Calculated properties

EtCpH* on Mo(110), EtCpH: 1-ethylcyclopentadiene | detailed balance with unit sticking on r2SCAN+rVV10//rev-vdW-DF2 (remark: the same calculation in rev-vdW-DF2 missed its lab check on binding energies) | log10 k_des (s⁻¹) at 200 °C: -12.0 | log10 k_des (s⁻¹) at 300 °C: -6.6 | log10 k_des (s⁻¹) at 400 °C: -2.9
ZnF2* on Ru(0001) | detailed balance with unit sticking on rev-vdW-DF2 (remark: this method missed its lab check on binding energies) | log10 k_des (s⁻¹) at 200 °C: -3.3 | log10 k_des (s⁻¹) at 300 °C: -0.1 | log10 k_des (s⁻¹) at 400 °C: 2.2